compound, space group, functional, result
Er2Au2Sn, P42/mnm, DFT (r2SCAN), "ξ0 (clean limit, r2SCAN) 5152 nm; λL (clean limit, r2SCAN) 70 nm; electron–phonon coupling constant times mean square phonon energy in r2SCAN 31 meV²; Allen-Dynes logarithmic average frequency ωln calculated with the r2SCAN functional 7.4 meV; μ₀H_c(0 K) 1 mT"
Pr2GaAl2Ge, Pmm2, DFT (r2SCAN), "ξ0 (clean limit, r2SCAN) 2729 nm; λL (clean limit, r2SCAN) 65 nm; electron–phonon coupling constant times mean square phonon energy in r2SCAN 125 meV²; ω_log 14.1 meV"